First-principles data

cubic diamond (carbon), (001)-plane biaxial strain: -1% by PBE+D3(BJ) -> softest optical mode frequency at q = 0 (negative if unstable) 1324 1/cm
BiCo₂Ti in Fm3̄m, #225, cell parameters taken from TiCo₂Sn by PET-OMat-S (machine-learned potential) -> softest optical mode frequency at q = 0 (negative if unstable) 99.68 1/cm
ordered Hf₀.₅Zr₀.₅GeO₄ in P4̄m2, #115, cell parameters taken from HfZrTi₂O₈ by PBEsol -> softest optical mode frequency at q = 0 (negative if unstable) 60.33 1/cm, mean clamped-ion dielectric constant 4.380, mean long-wavelength refractive index 2.093, optical anisotropy Δn (ne − no) 0.015
ErVC2 in R-3m by SevenNet-0 (machine-learned potential) -> softest optical mode frequency at q = 0 (negative if unstable) 96.17 1/cm
AgInOS in R3m, #160 by BLYP -> softest optical mode frequency at q = 0 (negative if unstable) 42.66 1/cm
Ga3AlN4 in P-43m by GFN1-xTB (tight binding) -> softest optical mode frequency at q = 0 (negative if unstable) 120.6 1/cm
HfZrN2 in P-6m2, +3.6% uniaxial strain along [0001], other dimensions held by PET-MAD-S 1.6 (machine-learned potential) -> softest optical mode frequency at q = 0 (negative if unstable) 143.0 1/cm
Al₄BGaN₆ in P3m1, #156 by SevenNet-0 (machine-learned potential) -> softest optical mode frequency at q = 0 (negative if unstable) 80.03 1/cm